Compound & Space group & System & lab value & Theory & Remark & Result \\
\hline
HfSi (hafnium monosilicide) & Cmmm & - & HfSi (Pnma): formation enthalpy = -142 kJ/mol (298 K) & LDA & - & formation energy per atom -0.54 eV per atom \\
cesium silver indium chloride double perovskite & - & -2% uniaxial strain along [111] & - & PBEsol & - & min. optical phonon freq. at Γ (imag. as negative) 26.78 cm⁻¹ \\
SrPtSb & P-6m2 & -0.75% biaxial strain in the (0001) plane & - & PBEsol & without LO-TO splitting & top zone-centre optical mode 200 cm⁻¹ \\
NbRu3O8 & Cmmm & -2% biaxial strain in the (100) plane & - & PBE & doubtful & E(ε) − E(0) 16.49 meV per atom \\
La3Si2N3O4 & Immm & - & - & MACE-MPA-0 (machine-learned potential) & - & bulk modulus 169 GPa \\
K4SrSe2F2 & P4/mmm & - & - & PET-MAD-S 1.6+D3(BJ) (machine-learned potential) & without LO-TO splitting & top zone-centre optical mode 292 cm⁻¹ \\
Hf3SiO8 & P2/m & at 3 GPa & - & WC & - & reciprocal of the direction-averaged inverse hole effective mass 1.898 mₑ \\
SrCaTiSnO6 & Pmmm & at 10 GPa & - & PBEsol & - & maximum first-shell bond length around strontium 2.766 angstrom; change in cell volume -5.000 % \\
InGa2AlSb4 & Pm & - & - & PET-OMAD-S (machine-learned potential) & - & min. optical phonon freq. at Γ (imag. as negative) 40.47 cm⁻¹ \\
Mo2SeS3 & - & freestanding sheet, +2.4% uniaxial strain along a shortest lattice vector, other dimensions held & - & PBEsol & doubtful & E_vac − E_CBM 4.02 eV \\
CsCl-type AlRu & - & - & - & PBEsol & - & N(E) within ~0.2 eV of E_F 0.785 states/eV per atom; average band velocity magnitude at E_F 5.629 10⁵ m/s \\
Pb2Ga2Te5 & P-3m1 & - & - & rVV10 & - & formation energy per atom -0.21 eV per atom \\
Li3In & Fm-3m & - & - & PW91 & - & bulk modulus 25 GPa \\
CsCl-type cobalt aluminide & - & - & - & WC & - & average volume per atom 11.4 Å³ per atom \\
Li4RuIrO6 & C2 & +0.8% biaxial strain in the (010) plane & - & PBE & - & maximum first-shell bond length around oxygen 2.217 angstrom; lattice strain Δd/d_0 of the (010) planes -0.518 % \\
AlGa5Se6 & - & freestanding sheet, +1.5% biaxial strain in its plane & - & PBE & doubtful & ionization potential (IP) 5.71 eV \\